Computed values

## rhodium (Rh) in Fm-3m, fully relaxed (110)[001] shear deformation
r²SCAN results
remark: run without spin, though a magnetic state lies lower at the highest stress; past the first instability in r2SCAN
shortest Rh–Rh bond length at peak stress among bonds present in the unstrained crystal: 2.51 Å
max. Rh-Rh interatomic distance at max. stress (zero-strain neighbor list): 3.05 Å